hexafluorobutadiene adsorbed on Ru(0001), with a quarter layer of O in hcp hollows (2×2), molecular adsorption, coverage 0.99 nm⁻² by rev-vdW-DF2 (remark: at best metastable, as a reacted form is lower in r2SCAN+rVV10; a bond of the surface opens) => closest bonding distance of adsorbate C to surface Ru 2.11 Å